First-principles data

Within r2SCAN, Fe4V2H (P4/mmm, no. 123) is found to have a spin polarisation of the current of 14 %, a lowest plasma frequency of any direction of 3.69 eV, a highest plasma frequency of any direction of 4.47 eV, a resistivity times mean free path of 11.9 10⁻¹⁶ Ω m², a resistivity times mean free path, along the best axis of 10.7 10⁻¹⁶ Ω m² and a resistivity times mean free path, along the worst axis of 15.3 10⁻¹⁶ Ω m².
Within r2SCAN, MnLiS2 (I41/amd, no. 141) is found to have a spin polarisation of the current of 100 %, a lowest plasma frequency of any direction of 1.30 eV, a highest plasma frequency of any direction of 4.25 eV, a resistivity times mean free path of 28.5 10⁻¹⁶ Ω m², a resistivity times mean free path, along the best axis of 20.0 10⁻¹⁶ Ω m² and a resistivity times mean free path, along the worst axis of 188.7 10⁻¹⁶ Ω m².
Within r2SCAN, antiperovskite ZnCo3N is found to have a spin polarisation of the current of 34 %, a lowest plasma frequency of any direction of 3.55 eV, a highest plasma frequency of any direction of 3.55 eV, a resistivity times mean free path of 13.9 10⁻¹⁶ Ω m², a resistivity times mean free path, along the best axis of 13.9 10⁻¹⁶ Ω m² and a resistivity times mean free path, along the worst axis of 13.9 10⁻¹⁶ Ω m².
Within r2SCAN, KMnSe2 (I-4m2) is found to have a spin polarisation of the current of 100 %, a lowest plasma frequency of any direction of 1.49 eV, a highest plasma frequency of any direction of 2.76 eV, a resistivity times mean free path of 33.3 10⁻¹⁶ Ω m², a resistivity times mean free path, along the best axis of 25.5 10⁻¹⁶ Ω m² and a resistivity times mean free path, along the worst axis of 85.7 10⁻¹⁶ Ω m².
MnRuAs (P4/nmm) was studied in r2SCAN, where its spin polarisation of the current equals 0.0 %, its lowest plasma frequency of any direction equals 0.94 eV, its highest plasma frequency of any direction equals 2.72 eV, its resistivity times mean free path equals 30.8 10⁻¹⁶ Ω m², its resistivity times mean free path, along the best axis equals 22.8 10⁻¹⁶ Ω m² and its resistivity times mean free path, along the worst axis equals 102.1 10⁻¹⁶ Ω m².
Pt3Mn2Ca (P6/mmm, no. 191) was studied in r2SCAN, where its spin polarisation of the current equals 0.0 %, its lowest plasma frequency of any direction equals 3.77 eV, its highest plasma frequency of any direction equals 4.41 eV, its resistivity times mean free path equals 13.6 10⁻¹⁶ Ω m², its resistivity times mean free path, along the best axis equals 12.3 10⁻¹⁶ Ω m² and its resistivity times mean free path, along the worst axis equals 17.3 10⁻¹⁶ Ω m².
Within r2SCAN, gupeiite (Fe3Si) is found to have a spin polarisation of the current of 53 %, a lowest plasma frequency of any direction of 6.29 eV, a highest plasma frequency of any direction of 6.29 eV, a resistivity times mean free path of 7.0 10⁻¹⁶ Ω m², a resistivity times mean free path, along the best axis of 7.0 10⁻¹⁶ Ω m² and a resistivity times mean free path, along the worst axis of 7.0 10⁻¹⁶ Ω m².
Fe7N (C2/m, no. 12) was studied in r2SCAN, where its spin polarisation of the current equals 35 %, its lowest plasma frequency of any direction equals 2.82 eV, its highest plasma frequency of any direction equals 3.72 eV, its resistivity times mean free path equals 17.8 10⁻¹⁶ Ω m², its resistivity times mean free path, along the best axis equals 15.2 10⁻¹⁶ Ω m² and its resistivity times mean free path, along the worst axis equals 24.1 10⁻¹⁶ Ω m².
Within r2SCAN, PdFe3N (Pm-3m, no. 221) is found to have a spin polarisation of the current of -31 %, a lowest plasma frequency of any direction of 3.47 eV, a highest plasma frequency of any direction of 3.47 eV, a resistivity times mean free path of 12.5 10⁻¹⁶ Ω m², a resistivity times mean free path, along the best axis of 12.5 10⁻¹⁶ Ω m² and a resistivity times mean free path, along the worst axis of 12.5 10⁻¹⁶ Ω m².
Within r2SCAN+rVV10, SnRh2Fe3 (P-3m1, no. 164) is found to have a spin polarisation of the current of 90 %, a root-mean-square Fermi velocity of 7.20 10⁵ m/s, a lowest plasma frequency of any direction of 3.86 eV, a resistivity times mean free path of 16.7 10⁻¹⁶ Ω m², a resistivity times mean free path, along the best axis of 14.7 10⁻¹⁶ Ω m² and a resistivity times mean free path, along the worst axis of 23.2 10⁻¹⁶ Ω m².
Within r2SCAN, Mn2MgH (I-4m2, no. 119) is found to have a spin polarisation of the current of 43 %, a lowest plasma frequency of any direction of 3.39 eV, a highest plasma frequency of any direction of 5.27 eV, a resistivity times mean free path of 14.0 10⁻¹⁶ Ω m², a resistivity times mean free path, along the best axis of 11.6 10⁻¹⁶ Ω m² and a resistivity times mean free path, along the worst axis of 24.3 10⁻¹⁶ Ω m².
Within r2SCAN, Mn2ScB4 (Immm, no. 71) is found to have a spin polarisation of the current of 0.0 %, a lowest plasma frequency of any direction of 1.73 eV, a highest plasma frequency of any direction of 3.88 eV, a resistivity times mean free path of 20.0 10⁻¹⁶ Ω m², a resistivity times mean free path, along the best axis of 11.3 10⁻¹⁶ Ω m² and a resistivity times mean free path, along the worst axis of 55.4 10⁻¹⁶ Ω m².
TiFe3 (Pm-3m) was studied in r2SCAN, where its spin polarisation of the current equals -25 %, its lowest plasma frequency of any direction equals 3.67 eV, its highest plasma frequency of any direction equals 3.67 eV, its resistivity times mean free path equals 11.9 10⁻¹⁶ Ω m², its resistivity times mean free path, along the best axis equals 11.9 10⁻¹⁶ Ω m² and its resistivity times mean free path, along the worst axis equals 11.9 10⁻¹⁶ Ω m².
Within r2SCAN, RhCo2Ti (P4/mmm, no. 123) is found to have a spin polarisation of the current of -48 %, a lowest plasma frequency of any direction of 4.16 eV, a highest plasma frequency of any direction of 4.29 eV, a resistivity times mean free path of 12.1 10⁻¹⁶ Ω m², a resistivity times mean free path, along the best axis of 12.1 10⁻¹⁶ Ω m² and a resistivity times mean free path, along the worst axis of 12.1 10⁻¹⁶ Ω m².
LiMnTe2 (P4/mmm) was studied in r2SCAN, where its spin polarisation of the current equals 95 %, its lowest plasma frequency of any direction equals 3.87 eV, its highest plasma frequency of any direction equals 4.15 eV, its resistivity times mean free path equals 20.3 10⁻¹⁶ Ω m², its resistivity times mean free path, along the best axis equals 19.8 10⁻¹⁶ Ω m² and its resistivity times mean free path, along the worst axis equals 21.4 10⁻¹⁶ Ω m².